First-principles data

formula, space group, theory, remark, result
Tb4Si3S12, P21/c, HSE06, 4f levels left out, computed electronic band gap 3.29 eV
BiAlTeO6, P312, r²SCAN shifted to the HSE06 gap, -, direct absorption onset at α = 1 μm⁻¹ 4.05 eV; computed absorption edge offset above Eg 0.17 eV; direct absorption onset at α = 10 μm⁻¹ 4.53 eV; coefficient of direct absorption for 589 nm light 0.00 per μm; ideal solar conversion efficiency of a 0.5 micron thick PV cell without phonon-assisted absorption 0.0 %
CaY2Se4, Pnma, r²SCAN+rVV10, -, Y 4d electron count per atom (filled states) 1.8; Se 4p electron count per atom (filled states) 4.9; normalized first moment of the occupied Se 4p projected density of states about the VBM -2.03 eV
CoMn2O4, I41/amd, r²SCAN+U, -, valence-band hole effective mass within the ab plane 6.2 m₀; mh* along c 2.0 m₀